First-principles data

PBEsol gives K-site Sr in rhombohedral KLa2TaO6 (R3) (1 of 4 replaced) (remark: doubtful: this method may have relaxed the cell to another structure than the given one) a ΔE_sub of -0.68 eV.

r²SCAN+D3(BJ)-ATM predicts that Zn-site Pt in monoclinic zinc tungstate (1 of 4 replaced) has a ΔE_sub of 4.73 eV.

LDA predicts that Sb-site Au in tetradymite-type Sb2SeTe2 (R-3m) (1 of 14 replaced) (remark: doubtful: it includes the strain energy of another functional's geometry) has a ΔE_sub of 1.27 eV.

r²SCAN gives Zn-site Ga (site 1 of 2) in monoclinic Ag6Zn6Sn (C2/m) (1 of 12 replaced) a ΔE_sub of 0.00 eV.

r²SCAN+SOC gives Hf-site Zr in tetragonal HfTa2N (P4/nmm) (1 of 8 replaced) (remark: doubtful: it includes the strain energy of another functional's geometry) a ΔE_sub of -0.17 eV.

r²SCAN gives Ga-site Ge in tetragonal SrZn3Ga (I4mm) (1 of 5 replaced) a ΔE_sub of -0.28 eV.

rMS-RPBEl gives N-site C in cubic tetracobalt nitride (Pm-3m) (1 of 8 replaced) (remark: doubtful: it includes the strain energy of another functional's geometry) a ΔE_sub of 0.43 eV.

LDA predicts that O-site As (next to 2 Ge and 1 Sn) in orthorhombic ordered Sn0.5Ge0.5O2 (Cmmm) (1 of 16 replaced) (remark: doubtful: it includes the strain energy of another functional's geometry) has a ΔE_sub of 7.12 eV.